ε-ditungsten carbide
functional: DFT-PBE
remark: doubtful: it includes the strain energy of another functional's geometry
energy difference ΔE with respect to the Pbcn phase: 14.10 meV/atom

AlTaO4 (space group I41md)
functional: MACE-MPA-0+D3(BJ) (machine-learned potential)
energy difference ΔE with respect to the Pbcn phase: 28.15 meV/atom